When tetragonal MnCsSb [P4/nmm, no. 129] is calculated with r2SCAN+rVV10, the cesium electric field gradient (Vzz) is -0.56 ×10²¹ V/m², the asymmetry parameter of the electric field gradient at Cs is 0.00, the absolute value of the nuclear quadrupole coupling constant of cesium is 0.046 MHz, the highest pure quadrupole resonance frequency of cesium is 0.010 MHz, the manganese electric field gradient (Vzz) is 1.81 ×10²¹ V/m² and the asymmetry parameter of the electric field gradient at Mn is 0.00.